Simulation summary

Formula, Space group, System, Theory, Result
PbTl4Te3, No. 140, "antimony substitutional on tellurium (8-fold site), site fraction 1/12", DFT-PBEsol, calculated E_LUMO − E_HOMO 0.000 eV
Ga4NiPd2Ca, No. 166, "cobalt substitutional on palladium, site fraction 1/8", vdW-DF2, electronic density of states near the Fermi level (within about 0.4 eV) 0.417 states/eV per atom